DFT results

According to GW (G₀W₀@PBE), Bi2OTe2 [P4/nmm] has a computed smallest direct gap of 1.135 eV.
According to PBEsol, In<sub>2</sub>PAs [P3m1] has a volume of 27 Å³/atom.
According to PBE, LuNbO4 [P-4m2] has a formation energy of -2.9 eV/atom.
According to PBEsol, HfTiZr2O8 [I-42m] (remark: without LO-TO splitting) has a highest zone-center phonon of 733 cm-1.
At the r2SCAN level, Cd<sub>4</sub>ZnHgTe<sub>6</sub> [Pm] (+0.75% uniaxial deformation along [010]) shows a longest distance from Te to its first shell of neighbours of 2.868 Å and a mean transverse strain of -0.242 %.
According to PBEsol, D022 vanadium trialuminide ((001)-plane biaxial strain: +3.6%) has a lowest optical phonon at the zone centre (negative if imaginary) of 207.6 cm⁻¹.
At the PBE level, cubic BaMoO<sub>3</sub> shows a density of states within about 0.2 eV of the Fermi level of 0.403 states/eV per atom, a shear modulus (Hill average) of 93.39 GPa, a Young's modulus (Hill average) of 238.1 GPa, an elastic constant C11 of 312.8 GPa, an elastic constant C12 of 107.5 GPa and an elastic constant C44 of 87.68 GPa. In the lab, BaMoO3 (Pm-3m) shows a shear modulus of 94 GPa (cubic perovskite).
At the PW91 level, WMo<sub>7</sub> [P2/m] shows a volume of 16 Å³/atom.
According to LDA, rocksalt indium mononitride has a Poisson's ratio (Hill average) of 0.260, a longitudinal speed of sound in a polycrystal of 6.237 km/s, a transverse speed of sound in a polycrystal of 3.553 km/s and an elastic Debye temperature of 511.3 K. Measurements on InN (P63mc) find a Debye temperature of 660 K (calorimetric, fit over narrow temperature range, heat capacity Debye fit).
According to PBE+U, SrEu<sub>2</sub>As<sub>4</sub> [Fdd2] has a volume of 28 Å³/atom.
According to WC, HfZr<sub>3</sub>O<sub>8</sub> [P-4m2] has a computed band gap of 4.1 eV.
At the PBEsol level, InGaO<sub>3</sub> [Cm] shows an electron effective mass of 0.18 m_e.
At the GFN1-xTB (tight binding) level, a sheet of WMoS4 (+1% biaxial strain in its plane) shows a lowest optical phonon at the zone centre (negative if imaginary) of 113.5 cm⁻¹.
At the SevenNet-l3i5 (machine-learned potential) level, Mo<sub>4</sub>Al<sub>2</sub>CN [P-3m1] shows a shear modulus (Hill average) of 57.37 GPa, a Young's modulus (Hill average) of 155.4 GPa, an elastic constant C11 of 219.3 GPa, an elastic constant C12 of 129.1 GPa, an elastic constant C13 of 154.6 GPa and an elastic constant C33 of 337.9 GPa.
At the LDA level, SnGeS2 [Cmc21] shows an electron effective mass of 0.31 m_e.
According to PBE+D3(BJ), ErAuH<sub>2</sub>F<sub>2</sub> [R3m] has a computed band gap of 0.0 eV.